Calculated properties

Calculations on the gas-phase dissociative ionization e⁻ + Hf(NiPr2)(OMe)3 → Hf(NiPr2)(OMe)2⁺ (rearranged) + OCH3 + 2 e⁻ with r2SCAN-D4//ωB97X-D3(BJ) (remark: not checked against measurements) yield a 0 K thermochemical threshold energy of 10.19 eV.
With CCSD(T)//ωB97X-D3(BJ), we obtain for the gas-phase dissociative electron attachment e⁻ + TaCl3(NMe2) → TaCl2(NMe2)⁻ + Cl (remark: not checked against measurements; a ground state's spin is unsure) a 0 K thermochemical threshold energy of 3.57 eV.
With B2GP-PLYP-D3(BJ)//ωB97X-D3(BJ), we obtain for the gas-phase dissociative ionization e⁻ + SiBr(NMe2)3 → SiBr(NMe2)2 + NMe2⁺ (rearranged) + 2 e⁻ (remark: not checked against measurements) a 0 K thermochemical threshold energy of 9.88 eV.
With PBE0-D3(BJ)//ωB97X-D3(BJ), we obtain for the gas-phase dissociative ionization e⁻ + Sb(SMe)3 → Sb(SMe)2⁺ + SMe + 2 e⁻ (remark: not checked against measurements) a 0 K thermochemical threshold energy of 9.22 eV.